First-principles data

At the HSE06 level, monoclinic V4Ni (C2/m) (+1.5% isotropic strain within the (001) plane) shows a calculated band-gap energy of 0.00 eV.

At the GW (G₀W₀@r2SCAN) level, rhombohedral Ni2ZrTiO6 (R3) shows a calculated band-gap energy of 3.86 eV.